Computed values

compound & space group & system & functional & remark & surface energy [J m⁻²] \\
\hline
Ta₄Ga₂C(100) surface & Pbam & 10.8 Å film & PBEsol & - & 2.71 \\
Pd₄NiIn₅(110) surface & P4/mmm & 4.5 Å film & r2SCAN & - & 0.93 \\
ordered Ta₀.₅Nb₀.₅C(101) surface & I4₁/amd & 4.0 Å film & PET-OMAD-S (machine-learned potential) & - & 2.55 \\
CsRbOsO₄(100) surface & I-4 & 13.2 Å film & mBEEF & doubtful: it includes the strain energy of another functional's geometry & 0.20 \\
Y₂RhSn(010) surface & P2₁/m & 7.7 Å film & PET-MAD-S 1.6 (machine-learned potential) & - & 1.25 \\
CsSrBiBr₆(11-20) surface & P312 & 15.3 Å film & optB88-vdW & doubtful: it includes the strain energy of another functional's geometry & 0.21 \\
Rb₂NaMnH₆(11-20) surface & P-3m1 & 5.9 Å film & MACE-MPA-0+D3(BJ) (machine-learned potential) & - & 0.32 \\
Ni₂AuIn₄(10-11) surface & R-3m & 3.6 Å film & HSE06 & doubtful: it includes the strain energy of another functional's geometry & 0.78 \\
BaIrGa2 & P63/mmc & (10-10) surface, 11.1 Å film & HSE06 & doubtful: it includes the strain energy of another functional's geometry & 0.97 \\
TaCo(110) surface & Cmcm & 8.5 Å film & vdW-DF2 & doubtful: it includes the strain energy of another functional's geometry & 2.04 \\
Rb2NbO3F & I4mm & (100) surface, 4.0 Å film & LDA & doubtful: it includes the strain energy of another functional's geometry & 0.67 \\
Sc2AgGa & P4/mmm & (110) surface, 9.3 Å film & HSE06 & doubtful: it includes the strain energy of another functional's geometry & 1.28 \\